Calculated properties

MnFe2Ni3(010) surface (space group Amm2), 3.4 Å slab by DFT-PBEsol => DOS near EF (about ±0.2 eV) 1.041 states/eV per atom, spin polarization around the Fermi energy -63.55 %, maximum spin magnetic moment on a single atom 3.829 μ_B
LaYInGa, (110) slab, thickness ≈ 8 Å by rev-vdW-DF2 => DOS near EF (about ±0.2 eV) 1.201 states/eV per atom
Y3Ni2Si2(010) surface (space group Immm), 8.1 Å slab by DFT-PBEsol => DOS near EF (about ±0.2 eV) 0.956 states/eV per atom
IrCo(100) surface (space group Pnma), 9.1 Å slab by DFT-PBEsol => DOS near EF (about ±0.2 eV) 1.567 states/eV per atom, spin polarization around the Fermi energy -23.23 %, maximum spin magnetic moment on a single atom 1.454 μ_B